Simulation summary

Within r2SCAN, Pt6 Zn1 Zr1 (space group P4/mmm) is found to have an elastic constant (C11) of 326 GPa, an elastic constant (C12) of 185 GPa, an elastic constant (C13) of 196 GPa, an elastic constant (C33) of 320 GPa, an elastic constant (C44) of 111 GPa and an elastic constant (C66) of 100 GPa.
CrB-type YbSi (space group Cmcm) was studied in r2SCAN, where its elastic constant (C44) equals 41.9 GPa, its elastic constant (C55) equals 76.3 GPa and its elastic constant (C66) equals 42.8 GPa.
Cu3 O12 Ru4 Sr1 (space group Im-3) was studied in r2SCAN, where its elastic constant (C11) equals 418 GPa, its elastic constant (C12) equals 142 GPa and its elastic constant (C44) equals 82.7 GPa.
Within r2SCAN, CaFeRuGe2 (space group I-4m2) is found to have an elastic constant (C11) of 173 GPa, an elastic constant (C12) of 78.8 GPa, an elastic constant (C13) of 73.0 GPa, an elastic constant (C33) of 162 GPa, an elastic constant (C44) of 58.9 GPa and an elastic constant (C66) of 70.1 GPa.
Ag1 In6 Sc5 (space group Immm) was studied in r2SCAN, where its elastic constant (C44) equals 48.5 GPa, its elastic constant (C55) equals 34.7 GPa and its elastic constant (C66) equals 47.7 GPa.
Within r2SCAN, Ta10W (space group C2/m) is found to have an elastic constant (C11) of 310 GPa, an elastic constant (C12) of 163 GPa, an elastic constant (C13) of 160 GPa, an elastic constant (C22) of 309 GPa, an elastic constant (C23) of 160 GPa and an elastic constant (C33) of 311 GPa.
B5 Ca1 F3 O7 (space group Cmc2_1) was studied in r2SCAN, where its elastic constant (C44) equals 23.0 GPa, its elastic constant (C55) equals 94.8 GPa and its elastic constant (C66) equals 17.0 GPa.
Within r2SCAN, ZrAuGaAl (space group Pmmm) is found to have an elastic constant (C11) of 194 GPa, an elastic constant (C12) of 95.4 GPa, an elastic constant (C13) of 81.3 GPa, an elastic constant (C22) of 198 GPa, an elastic constant (C23) of 108 GPa and an elastic constant (C33) of 181 GPa.